DFT results

Crystal & Space group & Case & Theory & Principal ¹⁷O hyperfine value (smallest in size) [MHz] & Principal ¹⁷O hyperfine value (middle in size) [MHz] & Principal ¹⁷O hyperfine value (largest in size) [MHz] & Core-polarization part of the isotropic ¹⁷O hyperfine coupling [MHz] \\
\hline
α-quartz SiO2 & P3221 & interstitial H neighboring a C substitutional on O, charge 0, spin 1/2, about C1 symmetry, nucleus: O with 2 Si at 1.61 to 1.62 Å, 2.8 Å from the atom with the most spin & HSE06 & -3.83 & -3.99 & -12.0 & 1.91 \\
monoclinic HfO2 & P21/c & Sn on Hf's site, charge +1, spin 1/2, about C1 symmetry, nucleus: O with 1 Sn at 2.16 Å and 2 Hf at 2.17 to 2.24 Å, with the most spin & HSE06 & 70.2 & 72.3 & -284 & 101 \\